At the r2SCAN-D4/SMD//B3LYP-D4 level, the aqueous cleavage of the In-O bond of In(OH)2(H2O)-OIn(OH)2(H2O) (a cluster model of In2O3) by acid hydrolysis with H3O⁺ (3 further explicit waters, etchant at 1 mol/L, hydrolysis) (remark: this method missed its lab check; includes the metal's uptake of water; the metal may hold too few waters; forms with a further bridge, which can be much lower, were left out) shows a Gibbs energy of the reactant complex relative to the separated reactants (25 °C) of -85.0 kJ/mol, a Gibbs energy of the transition state relative to the separated reactants (In-O breaks, 25 °C) of -37.3 kJ/mol and a Gibbs energy of the product complex relative to the separated reactants (25 °C) of -55.3 kJ/mol.
At the r²SCAN level, copper diffusion via vacancies in cubic W (space group Im$\bar{3}$m, No. 229) (on W's site, paired with a vacancy of W) (remark: not checked against measurements) shows a migration barrier (in all three dimensions) of 1.94 eV, a top of the highest hop in which the guest moves (above the lowest guest-vacancy pair) of 0.58 eV and a solute-vacancy binding energy (positive if they attract) of 0.26 eV.
According to ωB97M-V/SMD//B3LYP-D4, the wet-etch step in which aqueous NH$_2$OH, reacting through its O, breaks the Ta-O bond of TaO(OH)$_2$-OTaO(OH)$_2$ (cluster model for Ta$_2$O$_5$) (3 further explicit waters, etchant at 1 mol/L, a path on which the metal first binds the new group) (remark: this method missed its lab check; the metal has fewer neighbors than in many solids, so may react far more easily than its film; the metal may hold too few waters; ωB97M-V's barriers on metals are below measured ones; forms with a further bridge, which can be much lower, were left out) has a Gibbs energy barrier at 25 °C (largest rise from the reactants or any minimum reached first) of 53.1 kJ/mol and a log10 of the Eyring rate per bond in s⁻¹ (25 °C, 1 mol/L of etchant) of 3.5.
At the LAK on r2SCAN geometries level, an O atom (bonded to 3 In and 1 Zn; to 2 In, 1 Ga and 1 Zn without the defect; 2.34 Å from the defect) at an O vacancy (charge +2; the missing O was bonded to 2 In and 1 Zn; nearest metals In at 2.0 Å, In at 2.1 Å, Zn at 2.8 Å, Zn at 3.5 Å and Ga at 3.6 Å) in InGaZnO$_4$ with an amorphous structure (remark: such values missed their lab check; a learned potential made the glass; includes a lasting rearrangement of the glass; the sign means little, as η is near 1) shows a quadrupole coupling C_Q of ¹⁷O of -5.20 MHz.
At the HSE level, AlN (wurtzite), Mg content 4.17% and Zr content 4.17% of cation sites (stress-free, one quasi-random Al44Mg2Zr2N48 cell) (remark: the same calculation in r2SCAN+rVV10 missed its lab check) shows an electromechanical coupling kt² of 9.3 %.
At the r2SCAN+rVV10 level, perovskite-phase CaHfO$_3$ (stress-free, space group Pnma) (remark: not checked against measurements) shows a share of O in the valence band edge of 0.94, a share of Hf in the valence band edge of 0.05, a share of Hf in the conduction band edge of 0.84, a share of Ca in the conduction band edge of 0.08 and a share of O in the conduction band edge of 0.08.
At the RPBE//r2SCAN+rVV10 level, the reaction PH3(g) → PH2* + H* (dissociative adsorption; PH2 goes to the Al atom and H to the As atom) at two bonded surface atoms (bare Al and bare As) on clean (110)-oriented AlAs surface (1.36 nm² cell) (remark: not checked against measurements) shows an adsorption energy before reaction (negative if bound) of -0.44 eV and a reaction energy (from the separated reactants to the product) of -0.13 eV.
According to ωB97X-D3(BJ), gaseous WH2F2⁺ (doublet, cation of: difluorodihydridotungsten) has a Hirshfeld charge on the W atom of 1.08 e, a Hirshfeld charge on each H atom of 0.02 e, a Hirshfeld charge on each F atom of -0.06 e, a Hirshfeld spin population on the W atom of 0.96, a Hirshfeld spin population on each H atom of 0.02 and a Hirshfeld spin population on each F atom of 0.01.
According to BEEF-vdW on rev-vdW-DF2 geometries, an ordered monolayer of the carboxylic acid C13H26O2 (R-COOH → RCOO* + ½ H2, R = dodecyl) on adsorbate-free Ta(110) surface (3.72 molecules per nm², 2 per cell) (remark: this kind of calculation missed its lab check; such changes were mostly too negative; a carboxylate has bent over, and binds through its carbon too) has a change in work function on coating of -1.28 eV.
According to ωB97M-V/SMD//B3LYP-D4 with no outer waters, the aqueous [RuF2(OH)4]²⁻ ion (octahedral triplet, two unpaired electrons) has a HOMO energy of -8.647 eV, a LUMO energy (may be a diffuse state) of -0.049 eV, a continuum solvation energy of -918.9 kJ/mol and a dipole moment (about the center of mass) of 4.77 D.
According to HSE, Co_S in free-standing monolayer 2H-MoS$_2$ (remark: a hybrid suits the metal reservoir poorly; not checked against measurements) has a formation energy when neutral (from hcp Co and α-S) of 3.31 eV.
At the RPBE level, Rh_6 on clean NiAl(110) (lowest form found, unreacted with the surface) (remark: the same calculation in r2SCAN+rVV10 missed its lab check; a larger cell may hold a lower, longer shape) shows a binding energy per atom against isolated adatoms (positive if bound) of 0.38 eV, an energy to detach one atom as an isolated adatom of 0.70 eV, an energy per atom relative to the bulk metal of 0.50 eV, a binding energy per atom against free atoms (positive if bound) of 4.48 eV, an energy to split into adsorbed clusters of 4 and 2 atoms of 0.91 eV and an energy to split into adsorbed clusters of 3 and 3 atoms of 0.73 eV.
At the rev-vdW-DF2 level, atomic chlorine adsorbed on nickel (111) shows a shortest bond from adsorbate Cl to surface Ni of 2.27 Å.
At the ωB97X-D3(BJ) level, gaseous Be(OH)⁺ (singlet, cation of: hydroxoberyllium) shows a harmonic wavenumber (mode 1 of 4 in ascending order) of 354 cm-1, a harmonic wavenumber (mode 2 of 4 in ascending order) of 363 cm-1, a harmonic wavenumber (mode 3 of 4 in ascending order) of 1548 cm-1 and a harmonic wavenumber (mode 4 of 4 in ascending order) of 3994 cm-1.
At the r2SCAN+rVV10//rev-vdW-DF2 level, the reaction Ru(C2H5)Cp(CO)2* → Ru(C2H5)Cp(CO)* + CO* on Ru(0001) precovered with 1.9 (Cp) per nm² (1.59 nm² cell) (remark: the same calculation in rev-vdW-DF2 missed its lab check on clean surfaces' barriers) shows an activation barrier from the adsorbed reactant of 0.17 eV, an energy of the transition state relative to the gas-phase reactant of -3.14 eV and an energy of the transition state less that on the clean surface, both relative to the gas of 0.03 eV.
According to transition-state theory on r2SCAN on r2SCAN+rVV10 geometries, one NH3 molecule in a-SiN:H ([H] = 20 at.%, cell composition Si$_{44}$N$_{62}$H$_{26}$) (remark: not checked against measurements; the glass is a bond-switching model; may hold only below about 10^0 Pa; for the intact gas, which may also react with the glass; uncertain by an order of magnitude or more; a real film may be far more permeable; in some cells a lower path may be missing) has a log10 of the permeability in mol/(m s Pa) (dilute gas, 25 °C, median over 5 cells) of -52.1.
According to r2SCAN+rVV10, monoclinic (P21/c) ZrO2 with Sc on 6.25% of the cation sites and Mo on 3.12% of the cation sites (stress-free, one quasi-random Zr29Sc2MoO64 cell) has a mean Born effective charge of Sc of 4.02 e, a mean Born effective charge of Zr of 5.33 e, a mean Born effective charge of Mo of 6.37 e and a mean Born effective charge of O of -2.64 e.
According to CCSD(T)//PBE0-D3(BJ), the gas-phase reaction Sc(nPr)3 → ScH(nPr)2 + propene (remark: not checked against measurements; the saddle lies below the separated products) has an activation enthalpy at 298 K (one step) of 76.6 kJ/mol.
At the r2SCAN+rVV10 level, a short-circuited SrMoO$_3$(001)/wurtzite AlN(0001)/SrMoO$_3$(001) capacitor with SrO-terminated electrodes (8 cation planes thick, cubic perovskite SrMoO3 strained to fit the film, single domain, planes counted from the interface that the polarization points away from) (remark: not checked against measurements; an electrode reconstructed; an interface reacted) shows an out-of-plane polar cation-anion offset in cation plane 7 of 0.53 Å and an out-of-plane polar cation-anion offset in cation plane 8 of 0.48 Å.
At the GGA-PBEsol level, AlN (wurtzite), Zn content 8.33% and Zr content 8.33% of cation sites (stress-free, one quasi-random Al40Zn4Zr4N48 cell) shows a static permittivity perpendicular to c (at fixed strain) of 9.39 and a static permittivity along c (at fixed strain) of 12.59.
According to LAK + Boltzmann transport, Si-terminated C40 VSi$_2$(10$\bar{1}$1) with a flat, clean surface (cut with its top layer 0.52 Å above the next (Si/V) layer, primitive surface cell) (remark: the same calculation in r2SCAN missed its lab check on pure metals) has a diffuseness 1 - p of electron scattering (share of drift momentum lost, 0 if specular) of 0.633, an added resistivity times thickness per surface of a thick film (averaged over current directions) of 23.18 μΩ cm nm, an added resistivity times thickness per surface of a thick film (current along [1-210]) of 17.37 μΩ cm nm, an added resistivity times thickness per surface of a thick film (current along [10-1-2]) of 29.08 μΩ cm nm, a diffuseness 1 - p of electron scattering (share of drift momentum lost, 0 if specular) (before relaxation) of 0.627 and an added resistivity times thickness per surface of a thick film (if it were fully diffuse) of 36.62 μΩ cm nm.
At the HSE06 (relaxed in HSE06) level, interstitial O$_2$ in a-InGaZnO with In:Ga:Zn = 1:2:1 (at a site beside a void where it rests at charge 0 as a triplet O2 molecule, with O bonded to In at 2.59 Å, and O bonded to In at 2.45 Å) (remark: a learned potential made the glass; not checked against measurements, and a related check on crystals missed; one site in one model; includes a lasting rearrangement of the glass) shows a transition level below conduction band (0/-1) of 1.41 eV and a transition level below conduction band (-1/-2) of 0.51 eV.
At the harmonic transition-state theory on RPBE//rev-vdW-DF2 level, SiClF$_2$(ads) → SiClF(ads) + F(ads) on Si-terminated PtSi(011) (axes b < a < c) shows a log10 of the forward rate constant in s⁻¹ (200 °C) of 2.7, a log10 of the forward rate constant in s⁻¹ (300 °C) of 4.5, a log10 of the forward rate constant in s⁻¹ (400 °C) of 5.7 and a log10 of the backward rate constant in s⁻¹ (300 °C, per site at unit coverages) of 4.2.
At the r²SCAN level, an O atom (bonded to 3 In and 1 Ga; 3.05 Å from the defect) at an O vacancy (charge +2; the missing O was bonded to 3 In and 1 Ga; nearest metals Ga at 2.1 Å, In at 2.2 Å, In at 2.6 Å, In at 2.6 Å and Ga at 3.3 Å) in amorphous In-Ga-O with In:Ga = 2:1 (remark: such values missed their lab check; a learned potential made the glass) shows a quadrupole coupling C_Q of ¹⁷O of 4.10 MHz and a field-gradient asymmetry η of 0.28.